Computed values

- Sn₃SiGe₄ [Pmm2], at 3 GPa: GFN1-xTB (tight binding) average volume per atom 25.9 Å³/atom